Computed values

| Compound | Space group | System | Theory | Remark | Result |
|---|---|---|---|---|---|
| amorphous Ru60Mo15N25 | - | melt-quenched | r²SCAN on PBEsol geometries | a learned potential made the glass | rough share of the projected density of states at the Fermi level (on Ru) 82 %; rough share of the projected density of states at the Fermi level (on Mo) 14 %; rough share of the projected density of states at the Fermi level (on N) 4 % |
| monoclinic Ga2O3 | - | N–vacancy defect pair (N_O–V_O), first O site 4-coordinate by Ga, mean 2.01 Å, second O site 3-coordinate by Ga, mean 1.87 Å, spin-only moments 0 μB (charge +3) and 1 μB (charge +2) | DFT-r2SCAN | the pair isn't bound at some charges; one charge would lose its carrier to a band; from an extrapolated curve; such barriers missed their lab check, and real ones can be far lower | classical capture barrier from the configuration-coordinate curves (electron capture at charge +3) 0.02 eV |
| C | Fd-3m, no. 227 | Mo diffusing interstitially, path: the lowest for long-range travel, charge 0 | DFT-PBEsol | - | migration barrier 3.78 eV |
| amorphous oxide of Ga and Zn in the atomic ratio 5:1 | - | O atom (bonded to 2 Ga and 1 Zn; to 1 Ga and 2 Zn without the defect; 2.57 Å from the defect) at an O vacancy (charge +2; the missing O was bonded to 3 Ga; nearest metals Ga at 1.9 Å, Ga at 2.6 Å, Ga at 2.8 Å, Ga at 3.0 Å and Ga at 3.0 Å) | DFT-r2SCAN | not checked against measurements; a learned potential made the glass; includes a lasting rearrangement of the glass; without the cell's charged background, about 0.2 eV higher per unit of positive charge; with the core hole its sign may differ | initial-state O 1s binding-energy shift (relative to its element's mean in the defect-free film) 0.18 eV; initial-state O 1s binding-energy shift (relative to the same atom without the defect) 0.76 eV |
| the gas-phase ligand exchange Rh(hfac)(CO)2 + SiH2Cl2 → RhH(CO)2 + SiHCl2OC(CF3)(CHC(CF3)(O)) | - | hfac: hexafluoroacetylacetonate | PBE0-D3(BJ)//ωB97X-D3(BJ) | not checked against measurements | reaction enthalpy at 298 K 104.5 kJ/mol |
| gaseous GeH2(OH) | - | name: dihydrido(hydroxo)germanium | G0W0@ωB97X-D3(BJ)//ωB97X-D3(BJ) | not checked against measurements | binding energy of occupied level 7 (counted from the highest, with levels of like energy grouped) 16.1 eV; binding energy of occupied level 8 (counted from the highest, with levels of like energy grouped) 18.5 eV; binding energy of occupied level 9 (counted from the highest, with levels of like energy grouped) 18.9 eV; binding energy of occupied level 10 (counted from the highest, with levels of like energy grouped) 30.8 eV |
| amorphous In-Ga oxide (In:Ga = 3:1) | - | O atom (bonded to 3 In; to 4 In without the defect; 2.66 Å from the defect) at an O vacancy holding one H (charge -1; as H on metal; the missing O was bonded to 3 In and 1 Ga; nearest metals In at 1.9 Å, In at 2.0 Å, Ga at 2.1 Å, In at 2.7 Å and Ga at 3.7 Å) | LAK on r²SCAN geometries | such values missed their lab check; a learned potential made the glass; it may ionize in a larger cell; metals trap two of the electrons, and in HSE06 such forms are almost never as stable as charge +1 | quadrupole coupling C_Q of ¹⁷O 6.21 MHz |
| amorphous HfSiO4 | - | reaction Hf-O + H2S → Hf-SH + H-O of one molecule with one Hf-O bond, at one 2 Å bond picked for a low transition state, with the attacked Hf bonded to 6 O, and the leaving O to 1 Si and 1 Hf at an angle of 164° to the bond | r²SCAN on r²SCAN+rVV10 geometries | barely checked against measurements; a learned potential made the glass; other bonds change too; probably about 0.2 eV too low, to judge by coupled cluster on molecules; the search is unsure in glasses with a metal; the attacked bond doesn't fully break; a higher saddle may lie on the way | transition-state energy (relative to the free gas and the empty glass) 0.06 eV; activation barrier (from the molecule's lowest state beside the bond) 0.72 eV |
| Ge | - | Sn–H defect pair (Sn_Ge–H_i), at the measured lattice, charge 0, spin 1/2, about C3v symmetry, nucleus: Ge with 4 Ge at 2.45 Å, 6.26 Å from the atom with the most spin, mean of 3 alike | DD-PBE0 on HSE06 geometries | this charge is never the stable one; sensitive to the k-mesh | net spin on the atom (in its Voronoi cell) 0.013 electrons |
| clean monoclinic HfO2(001) | - | ordered monolayer of the thiol C6HF5S (R-SH → RS* + H*, R = pentafluorophenyl, H* on a surface anion), 2-molecule cell, 2.53 molecules/nm² | optB88-vdW on rev-vdW-DF2 geometries | this kind of calculation missed its lab check; such changes were mostly too negative; the surface may rebuild to a lower form; includes a rearrangement of the surface | change in work function on coating (the step in the vacuum level, with no band bending) 0.58 eV |
| Si dangling bond (backed by two O and one Si) with added Cl near the interface of SiO2 on Si(001) (model 2) | - | 0.9 Å from interface 1 on the amorphous SiO2 side | HISS | one site in one model; the defect moves or rebonds away from this site; the site was built around H, so may be tight; a lower structure may be missing; not checked against measurements | passivation reaction energy (negative if exothermic) exchanging atoms with Cl2 molecules (Fermi level at mid-gap of Si) -1.87 eV; passivation reaction energy (negative if exothermic) from HCl, releasing 1/2 H2 (Fermi level at mid-gap of Si) -0.85 eV |
| Al(N(CH3)2)3 adsorbed on Al-terminated θ-CuAl2(001) precovered with 15.9 Al per nm² | - | A = 1.83 nm² | rev-vdW-DF2 | this method missed its lab check on clean surfaces; an adsorbed state may be short-lived | adsorption energy (negative if bound) -2.61 eV; change in adsorption energy from the clean surface (positive if weaker) 0.07 eV |
| amorphous InGaZnO4 with a surface OH density of 6.9 nm⁻² | - | band of the torsion of OH bonded to Sn (one mode per cell) at the reacting site after the step O-SnMe3* + H2O → O-SnMe2(OH)* + CH4 (earlier: SnMe4 binds at O-H and loses Me as CH4), simulation cell of 1.2 nm² | rev-vdW-DF2 | such values missed their lab check in r2SCAN+rVV10; one small patch, and a learned potential made the glass; the product may have lower forms; less sure, as it couples to atoms that were held | harmonic wavenumber 695 cm-1 |
| monolayer of WSe2 | - | one impact of a neutral 15 eV Ar atom, incident along the normal, aimed at a point 0.1 Å from the highest atom, which is Se, on a line that passes 0.10 Å from Se at the top and 1.81 Å from W 1.7 Å below the top, slab at 0 K | r²SCAN molecular dynamics | not checked against measurements; one trajectory, not a mean | kinetic energy of the reflected Ar 2.54 eV; share of its energy that the reflected Ar keeps 17.0 %; exit angle of the reflected Ar (from the normal) 14 degrees; scattering angle of the reflected Ar (from its incident direction) 166 degrees |
| Ni3Si | Pm-3m, no. 221 | Be diffusing interstitially | DFT-r2SCAN | not checked against measurements | migration barrier (within the (001) plane) 0.75 eV; migration barrier (in all three dimensions) 0.80 eV; solution energy at the highest saddle (against bulk Be) 3.11 eV |
| amorphous In-Ga oxide (In:Ga = 1:5) | - | O atom (bonded to 2 In and 1 Ga; 2.92 Å from the defect) at an O vacancy (charge 0; the missing O was bonded to 2 In and 2 Ga; nearest metals Ga at 1.0 Å, Ga at 2.2 Å, In at 2.2 Å, In at 2.8 Å and Ga at 3.2 Å) | DFT-r2SCAN | not checked against measurements; a learned potential made the glass; with the core hole its sign may differ | initial-state O 1s binding-energy shift (relative to its element's mean in the defect-free film) -0.61 eV; initial-state O 1s binding-energy shift (relative to the same atom without the defect) 0.03 eV |
| initially bare hexagonal La2O3(0001), after adsorbing 11.6 HCl per nm² | - | removal of one surface atom as LaCl3(g), 1.20 nm² cell | RPBE//r²SCAN+rVV10 | not checked against measurements; a rebuilt layer, which a real surface needn't reach; an upper bound | removal energy (at the easiest site found, with any ligands taken from the surface) 1.73 eV |
| (0001) face of beta-Si3N4 carrying 6.0 OH and 6.0 NH groups per square nanometer | - | etch step (*N)2(*NH)Si(OH) + HF(g) + NH3(g) → (*N)2(*NH)SiF + H2O(g) + NH3(g) (HF replacing OH, with NH3 as the proton's relay), in-plane cell area of 1.50 nm² | rev-vdW-DF2//r²SCAN+rVV10 | r2SCAN+rVV10 missed its lab check on barriers; a higher saddle may lie on the way; a lower path may exist; the saddle covers only a later part of the step; the surface is metastable, as it has a lower form | transition-state energy (relative to the separated reactants) -0.07 eV |
| O4SiZr | I41/amd, no. 141 | P–P defect pair (P_Si–P_Si), charge 0, Cs symmetry, atom: the defect's P with the longer distance to its nearest O, with 3 O and 1 Si as neighbours | DFT-r2SCAN | the structure may be metastable in r2SCAN | on-site force constant (stiffest axis, with all other atoms held) 61.6 eV/Å²; on-site force constant (middle axis, with all other atoms held) 38.7 eV/Å²; on-site force constant (softest axis, with all other atoms held) 36.7 eV/Å² |
| amorphous oxide with a metal composition of In:Ga:Zn = 4:1:1 | - | O atom (bonded to 1 In, 1 Ga and 1 Zn; 3.92 Å from the defect) at interstitial H (charge +1; as a hydroxyl; nearest metals Zn at 2.4 Å, Zn at 2.5 Å, In at 2.6 Å, Ga at 2.6 Å and Ga at 2.8 Å) | DFT-r2SCAN | not checked against measurements; a learned potential made the glass; without the cell's charged background, about 0.2 eV higher per unit of positive charge; with the core hole its sign may differ | initial-state O 1s binding-energy shift (relative to its element's mean in the defect-free film) 0.11 eV; initial-state O 1s binding-energy shift (relative to the same atom without the defect) 0.07 eV |
| the gas-phase addition RuOF4 + SiH4 → RuH(SiH3O)F4 | - | - | ωB97X-D3(BJ) | spin-contaminated; a species has a lower, rearranged form | Hirshfeld charge on the Ru in the product 0.80 e; Hirshfeld charge on the Si in the product 0.42 e |
| polar orthorhombic (Pca21) Hf0.5Zr0.5O2 with Al on 6.25% of the cation sites and P on 6.25% of the cation sites | - | stress-free, one quasi-random Hf14Zr14Al2P2O64 cell | DFT-PBEsol | not checked against measurements | mean optical permittivity 5.06 |
| initially bare Ag(111), after adsorbing 1.2 H per nm² | - | 0.86 nm² cell | rev-vdW-DF2//r²SCAN+rVV10 | r2SCAN+rVV10 missed its lab check on level shifts | work function 4.76 eV; change in work function from the unmodified surface 0.02 eV |
| H interstitial in amorphous In-Mg-O (In:Mg = 5:1) | - | 145-atom supercell, sample 5 | HISS + transition-state theory with r²SCAN prefactors | a learned potential made the glass; the activation energy is too high, to judge by measurements on In-Ga-Zn oxides | activation energy of the defect's diffusivity (charge +1, 100 to 400 °C) 1.06 eV; log10 of the diffusivity's Arrhenius prefactor in cm²/s (charge +1, 100 to 400 °C) -2.4 |